Calculated properties

Compound  Space group  Case  Method  Workfunction [eV]
(010)-oriented ZrTiSi2 surface  #11  5.5 Å film  r²SCAN  3.89